1. GaVTe4 (space group P-6m2): PBE+D3(BJ) lattice parameter a 3.683 Å, c-axis length 12.73 Å, density 7.006 g/cc, average nearest-neighbor distance 2.757 Å
2. ordered Ta₀.₅Nb₀.₅Re (space group C2/m): r2SCAN meta-GGA lattice parameter a 5.552 Å, lattice constant b 8.930 Å, c-axis length 2.773 Å, density 16.62 g/cc, average nearest-neighbor distance 2.741 Å, β angle of the conventional unit cell 110.0 degrees